At the ωB97X-D3(BJ) level, gaseous Ru(C2H4)⁺ (quartet, cation of: (ethylene)ruthenium) shows a Ru–C distance (center to ligand) of 2.186 angstrom. According to r2SCAN-D4//ωB97X-D3(BJ), the gas-phase ion-pair formation e⁻ + Al(EtCp)Me2 → AlMe2⁺ + EtCp⁻ + e⁻ (remark: not checked against measurements) has a thermodynamic threshold (T = 0 K) of 7.85 eV. According to ωB97M-V//ωB97X-D3(BJ), gaseous AsH2(NEtMe) (name: (ethylmethylamino)arsine) (remark: the ion is at best metastable) has an As(4p) character of the attached electron's orbital at the anion's equilibrium geometry of 70 %, a N(2p) character of the attached electron's orbital at the anion's equilibrium geometry of 17 %, a proportion of the added electron's orbital lying outside the occupied shells of the free atoms at the optimized anion geometry of 6 % and a root-mean-square (RMS) radius of the orbital occupied by the extra electron in the geometry-optimized anion of 2.2 angstrom. According to LAK + Boltzmann transport with a constant relaxation time, ReGe2 (C2/m, monoclinic) (r²SCAN geometry, b < c < a setting) (remark: the same calculation in r2SCAN missed its lab check on Hall coefficients for a constant mean free path; a component's sign depends on the scattering that is assumed; so anisotropic that a polycrystal's value can lie far from the mean) has an ordinary RH at 295 K (low-field limit, directional average, negative if electron-like) of 3.43 ×10⁻¹⁰ m³/C.